* amorphous Ti-doped La2O3 (20 cation % Ti): r2SCAN+rVV10 (remark: a learned potential made the glass) clamped-ion relative permittivity 4.35, total static dielectric constant 25.3